elementary step C<sub>6</sub>H<sub>6</sub>* + O* → cyclo-CCHCHCHCHCH* + OH* over Mo(110)
functional: harmonic transition-state theory on optB88-vdW//rev-vdW-DF2
remark: the same calculation in rev-vdW-DF2 missed its lab check on barriers
log10 of the forward reaction rate per site in s⁻¹ at unit coverages and 200 °C: -2.8
log10 of the forward reaction rate per site in s⁻¹ at unit coverages and 300 °C: -0.1
log10 of the forward reaction rate per site in s⁻¹ at unit coverages and 400 °C: 1.9
log₁₀(k_−1/s⁻¹), reverse step, per site with θ = 1 for each reacting adsorbate, T = 300 °C: 11.6

the reaction BH2F* → BHF* + H* on Ru(0001)
functional: harmonic transition-state theory on optB88-vdW//rev-vdW-DF2
remark: the same calculation in rev-vdW-DF2 missed its lab check on barriers; a bond is so stretched that an adsorbate may be little more than its pieces; a reactant or product has no intact minimum
log10 k<sub>fwd</sub> (s⁻¹) at 200 °C: 12.3
log10 k<sub>fwd</sub> (s⁻¹) at 300 °C: 12.5
log10 k<sub>fwd</sub> (s⁻¹) at 400 °C: 12.6